[rev-vdW-DF2] reaction Ir(MeCp)* + H* → Ir* + MeCpH* on Ir(111), MeCpH: 1-methylcyclopentadiene (remark: this method missed its lab check; the saddle is only one stage's, and another may be higher; a much lower path may exist; DFT didn't follow the whole path): ΔE‡ from the separately adsorbed reactants = 1.92 eV
[optB88-vdW//rev-vdW-DF2] reaction of adsorbed cyclo[CH(O)CHCHCHCH] with adsorbed O to adsorbed cyclo[CCH(O)CHCHCH] and OH on Rh(211) (remark: the same calculation in rev-vdW-DF2 missed its lab check): ΔE‡ from the separately adsorbed reactants = 1.50 eV
[optB88-vdW//rev-vdW-DF2] step in which adsorbed Co(CO)3(NO) and adsorbed O react to give adsorbed Co(CO)2(NO) and adsorbed CO2 on Co(0001) (remark: the same calculation in rev-vdW-DF2 missed its lab check; a ligand is bound by another atom than usual; only an estimate, as no saddle converged): ΔE‡ from the separately adsorbed reactants = 1.58 eV
[r2SCAN+rVV10//rev-vdW-DF2] the reaction Mo(OH)* + H* → Mo* + H2O* on Mo/N-terminated β-Mo2N(001) (remark: the same calculation in rev-vdW-DF2 missed its lab check; the saddle is only one stage's, and another may be higher; a much lower path may exist; DFT didn't follow the whole path): ΔE‡ from the separately adsorbed reactants = 2.03 eV
[RPBE//rev-vdW-DF2] the reaction WF6* + Si* → WF5* + SiF* on Si-terminated tetragonal WSi2(112) (remark: DFT didn't follow the whole path): ΔE‡ from the separately adsorbed reactants = 0.99 eV
[r2SCAN+rVV10//rev-vdW-DF2] the reaction CHCHCHC* + O* → CCHCHC* + OH* on Mo(110) (remark: the same calculation in rev-vdW-DF2 missed its lab check): ΔE‡ from the separately adsorbed reactants = 1.41 eV
[r2SCAN+rVV10//rev-vdW-DF2] step in which adsorbed Al(CH3)3 and adsorbed TaCl5 react to give adsorbed Al(CH3)3Cl and adsorbed TaCl4 on Al-terminated Al3Ta(110) (remark: the same calculation in rev-vdW-DF2 missed its lab check; further bonds break past the saddle): ΔE‡ from the separately adsorbed reactants = 0.63 eV
[optB88-vdW//rev-vdW-DF2] reaction Ni(tmeda)Cl2* + SiH3* → Ni(tmeda)Cl* + SiH3Cl* on Si-terminated NiSi2(111), tmeda: tetramethylethylenediamine (remark: the same calculation in rev-vdW-DF2 missed its lab check; the path may rise further; only an estimate, as no saddle converged; further bonds break past the saddle): ΔE‡ from the separately adsorbed reactants = 0.96 eV
[optB88-vdW//rev-vdW-DF2] the reaction RuCp2* + O* → Ru(Cp)* + cyclo[CH(O)CHCHCHCH]* on Ru(10-11) (remark: the same calculation in rev-vdW-DF2 missed its lab check; the path may rise further; only an estimate, as no saddle converged): ΔE‡ from the separately adsorbed reactants = 1.34 eV
[r2SCAN+rVV10//rev-vdW-DF2] reaction H2* + Br* → HBr* + H* on Si-terminated TiSi(210) (axes b < c < a) (remark: the same calculation in rev-vdW-DF2 missed its lab check): ΔE‡ from the separately adsorbed reactants = 1.58 eV
[RPBE//rev-vdW-DF2] reaction Ni(EtCp)2* + H* → Ni(EtCp)* + EtCpH* on Al/Ni-terminated NiAl(110), EtCpH: 1-ethylcyclopentadiene (remark: the path may rise further; only an estimate, as no saddle converged): ΔE‡ from the separately adsorbed reactants = 1.47 eV
[rev-vdW-DF2] Al(CH3)2ClI* + TiI3* ⟶ Ti(CH3)I3* + Al(CH3)ClI* step at the Al-terminated γ-TiAl (110) slab (remark: this method missed its lab check; the saddle is only one stage's, and another may be higher; the barrier may be too low, as DFT didn't follow the whole path; DFT didn't follow the whole path): ΔE‡ from the separately adsorbed reactants = 0.84 eV